hydroxylated monoclinic HfO2(001), with 7.6 bridging OH per nm², then modified (OH replaced by F: 0.9 per nm²), recoil ejection of HfF from the surface, kick along the outward normal to the group HfF as a whole with ligands that it shared with its neighbours, which has 5 Hf-O and 1 F-Hf bonds to the surface and whose Hf lies 1.75 Å below the highest atom, 1.06 nm² cell at 0 K, one trajectory after a recoil of 17.99 eV, the departing fragment being the kicked atoms with any ligands that hung on them, less any that have broken away by r2SCAN molecular dynamics (remark: may be off, as the trajectory didn't conserve energy well) -> fragment rise at 136.3 fs 3.50 Å, fragment rise at 174.91 fs 4.00 Å, fragment rise at 212.19 fs 4.51 Å, fragment rise at 255.49 fs 5.00 Å, fragment rise at 302.3 fs 5.50 Å, fragment rise at 355.9 fs 6.01 Å